DFT results

We ran hybrid DFT (HSE06) on the P_F defect in rutile MgF₂ and found that its closest phosphorus–fluorine distance, charge state +4 is 1.58 Å, its P off-site displacement, q = +4 is 1.51 Å, its closest phosphorus–fluorine distance, charge state +3 is 1.62 Å, its P off-site displacement, q = +3 is 1.48 Å, its closest phosphorus–fluorine distance, charge state +2 is 1.69 Å and its P off-site displacement, q = +2 is 1.34 Å.
We ran hybrid DFT (HSE06) on the P_Ca defect in fluorite CaF₂ (remark: this charge state isn't settled) and found that its closest phosphorus–fluorine distance, charge state +3 is 1.59 Å, its P off-site displacement, q = +3 is 0.59 Å, its closest phosphorus–fluorine distance, charge state +1 is 1.75 Å, its P off-site displacement, q = +1 is 0.51 Å, its closest phosphorus–fluorine distance, charge state 0 is 1.70 Å and its P off-site displacement, q = 0 is 0.34 Å.